Task: estimate the DFT-r2SCAN result for Cr_Al in luzonite Ga3AlAs4 in P-43m, cubic (ordered phase of the alloy).
Answer: local magnetic moment on the Cr atom in charge state -1, within its PAW sphere 3.25 Bohr magnetons and local magnetic moment on the Cr atom in charge state -2, within its PAW sphere 3.50 Bohr magnetons